{"compound": "trigonal ZrSrSeO6", "space_group": "P312, No. 149", "system": "constrained to the SrZrTeO6 lattice", "method": "GW (G₀W₀@PBEsol)", "computed smallest direct gap [eV]": 3.739}
{"compound": "Cd3Hg3Se2Te4", "space_group": "Cm", "system": "-1.2% uniaxial strain along [010]", "method": "r2SCAN+rVV10", "strain energy [meV/atom]": 0.556, "axial stress under uniaxial loading (tensile positive) [GPa]": -0.460}
{"compound": "tetragonal SnMgAu2Sr", "space_group": "I-4m2, No. 119", "method": "r2SCAN+SOC", "formation energy from the elements [eV per atom]": -0.68}
{"compound": "hexagonal ZrTa3N4", "space_group": "P-6m2, No. 187", "method": "PET-MAD-S 1.6 (machine-learned potential)", "formation energy from the elements [eV per atom]": -1.43}
{"compound": "cubic magnesium methanide (Mg2C)", "space_group": "Fm-3m, No. 225", "system": "biaxially strained by +1.5% in the (001) plane", "method": "vdW-DF-cx", "strain energy [meV/atom]": 5.113, "mean in-plane stress σ_∥ (positive = tensile) [GPa]": 3.869}
{"compound": "orthorhombic LiSi2As3", "space_group": "Imm2, No. 44", "method": "SevenNet-l3i5 (machine-learned potential)", "average volume per atom [Å^3/atom]": 22.1}
{"compound": "Mo2Si", "space_group": "I4/mcm", "method": "PET-MAD-S 1.6 (machine-learned potential)", "average volume per atom [Å^3/atom]": 14.3}
{"compound": "rhombohedral TlYS2", "space_group": "R-3m, No. 166", "method": "r2SCAN", "remark": "without LO-TO splitting", "maximum zone-center phonon frequency (no LO-TO splitting) [cm^-1]": 271}